First-principles data

Co2Si2Zr [I4/mmm], Ga on the Co site, 1 in 10 by HSE06 → substitution energy 1.62 eV